Compound & Symmetry & System & Method & Remark & Result \\
\hline
cobalt disilicide & Fm$\bar{3}$m, cubic & Pt-on-Si substitution & GGA-PBEsol & not checked against measurements & defect formation energy relative to the lowest-energy Pt site at the Co-rich limit where a native defect becomes spontaneous 1.50 eV; defect formation energy relative to the lowest-energy Pt site at the Si-rich limit where a native defect becomes spontaneous 2.78 eV; E$_{f}$ − E$_{f}$,min for Pt sites at mid-range chemical potentials 2.14 eV \\
titanium disilicide & Cmcm, orthorhombic & off-center Pt on Ti's site & GGA-PBEsol & not checked against measurements & defect formation energy relative to the lowest-energy Pt site at the Ti-rich limit where a native defect becomes spontaneous 3.95 eV; defect formation energy relative to the lowest-energy Pt site at the Si-rich limit where a native defect becomes spontaneous 0.16 eV; E$_{f}$ − E$_{f}$,min for Pt sites at mid-range chemical potentials 2.06 eV \\
cobalt monosilicide & P2$_{1}$3, cubic & Pt-on-Co substitution & GGA-PBEsol & not checked against measurements & defect formation energy relative to the lowest-energy Pt site at the Co-rich limit where a native defect becomes spontaneous 0.48 eV; defect formation energy relative to the lowest-energy Pt site at the Si-rich limit where a native defect becomes spontaneous 0.00 eV; E$_{f}$ − E$_{f}$,min for Pt sites at mid-range chemical potentials 0.00 eV \\
nickel disilicide & Fm$\bar{3}$m, cubic & Pt at an interstitial site & GGA-PBEsol & not checked against measurements; the real crystal may never be dilute in its defects & defect formation energy relative to the lowest-energy Pt site at the Ni-rich limit where a native defect becomes spontaneous 3.39 eV; defect formation energy relative to the lowest-energy Pt site at the Si-rich limit where a native defect becomes spontaneous 4.42 eV; E$_{f}$ − E$_{f}$,min for Pt sites at mid-range chemical potentials 3.71 eV \\